First-principles data

Y3PtZn3Si2 (space group P-62m, no. 189) / HSE06 / theoretical band-gap energy 0.00 eV
LuZrTi2P2 (space group I4mm, no. 107) / HSE06 / density of states within about 0.2 eV of the Fermi energy 0.476 states/eV per atom
ZrCdCu (space group P-6m2, no. 187) / PBEsol (remark: without LO-TO splitting) / highest-frequency Γ mode without LO–TO splitting 196 1/cm
CaPb2SnTe4 (space group P2/m, no. 10), uniaxial strain ∥ [001]: +2.4% / DD-r2SCANH / theoretical band-gap energy 0.87 eV
SnZrCl6 (space group R-3, no. 148), uniaxial strain ∥ [0001]: +1.6% / LDA / volume per atom 25.4 Å^3/atom
K2Li2ZrSe4 (space group C2/m, no. 12) / HSE12 / lowest zone-center optical phonon frequency (negative if imaginary) 72.13 1/cm
Hf2TiS6 (space group C2/m, no. 12) / HSE06+D3(BJ) / theoretical band-gap energy 1.32 eV
Cu3AlGa2S6 (space group C2/m) / HSE06 / volume per atom 19.2 Å^3/atom
ZnPSe (space group Pmn21, no. 31) / revTPSS / density of states within about 0.2 eV of the Fermi energy 0.362 states/eV per atom
Rb2NaCaF6 (space group Fm-3m), at 12 GPa / HISS / lowest zone-center optical phonon frequency (negative if imaginary) -64.17 1/cm
Ba2LaNbO6 (space group C2/m, no. 12), uniaxial strain ∥ [100]: -1% / LC-ωPBE / lowest zone-center optical phonon frequency (negative if imaginary) 62.22 1/cm
SrTiPt2In (space group I-4m2, no. 119) / PET-MAD-S 1.6 (machine-learned potential) (remark: without LO-TO splitting) / highest-frequency Γ mode without LO–TO splitting 212 1/cm